Computed values

Formula & Symmetry & Functional & Superconducting critical temperature T$_c$ (anisotropic Migdal–Eliashberg) [K] & measured \\
\hline
ZrRu2Si2 & I4/mmm & anisotropic Eliashberg theory in PBEsol & 0.5 & - \\
tetragonal LaAcTe & I4/mmm, tetragonal & anisotropic Eliashberg theory in PBEsol & 4.2 & - \\
tetragonal Cu$_2$PSe$_4$ & I$\bar{4}$2m, tetragonal & anisotropic Eliashberg theory in PBEsol & 2.6 & - \\
YbAu & Pm-3m & anisotropic Eliashberg theory in PBEsol & 0.0 & - \\
cubic Ir$_2$BeSi & Fm$\bar{3}$m, cubic & anisotropic Eliashberg theory in PBEsol & 0.0 & - \\
hexagonal Rh$_6$BiSbAs$_3$ & P$\bar{6}$m2, hexagonal & anisotropic Eliashberg theory in PBEsol & 0.7 & - \\
YO & Fm-3m & anisotropic Eliashberg theory in PBEsol & 14.2 & - \\
Nb$_2$CS MAX phase & - & anisotropic Eliashberg theory in PBEsol & 5.2 & superconducting temperature = 5 K (MAX phase) \\